PET-OMAD-S (machine-learned potential) run on MgGa2SiN4 (I-42m), (100) surface, 4.5 Å film finished: surface energy = 3.10 J/m²
r2SCAN+D3(BJ) run on V4GaGeC2(11-20) surface (P-6m2, #187), film thickness 4.4 Å finished: surface energy = 2.96 J/m²
HSE06 run on scandium bismuth sulfide ScBi3S6 (P2_1/m, #11), (010) surface, film thickness 7.7 Å (remark: doubtful: it includes the strain energy of another functional's geometry) finished: surface energy = 0.27 J/m²
r2SCAN+SOC run on Sc3Rh (Pnma), (010) surface, 8.4 Å film (remark: doubtful: it includes the strain energy of another functional's geometry) finished: surface energy = 1.35 J/m²
HSE06 run on Pd-Pt-Sn compound Pd2PtSn2 (Cmc2_1, #36), (100) surface, film thickness 6.5 Å (remark: doubtful: it includes the strain energy of another functional's geometry) finished: surface energy = 1.18 J/m²
PBEsol run on SrCaNI(11-20) surface (R-3m, #166), film thickness 3.9 Å finished: surface energy = 0.38 J/m²
MACE-MPA-0 (machine-learned potential) run on potassium manganese fluoride KMnF4 (P2_1/c, #14), (010) surface, film thickness 11.5 Å finished: surface energy = 0.36 J/m²
r2SCAN+rVV10 run on Sc4ZnC2Bi(11-20) surface (P-6m2, #187), film thickness 8.4 Å (remark: doubtful: it includes the strain energy of another functional's geometry) finished: surface energy = 1.41 J/m²
AM05 run on Ti-Mn-Fe-Pt compound TiMnFePt (F-43m, #216), (110) surface, film thickness 8.5 Å (remark: doubtful: it includes the strain energy of another functional's geometry) finished: surface energy = 2.43 J/m²
r2SCAN+rVV10 run on V4CrMn (P4/mmm), (110) surface, 6.1 Å film finished: surface energy = 3.49 J/m²
PET-MAD-S 1.6 (machine-learned potential) run on Rh-Pt-Pd compound RhPt5Pd4 (P4/mmm, #123), (110) surface, film thickness 5.8 Å finished: surface energy = 1.97 J/m²
r2SCAN+SOC run on yttrium tungsten nitride YWN3 (Pmc2_1, #26), (010) surface, film thickness 17.7 Å (remark: doubtful: it includes the strain energy of another functional's geometry) finished: surface energy = 1.09 J/m²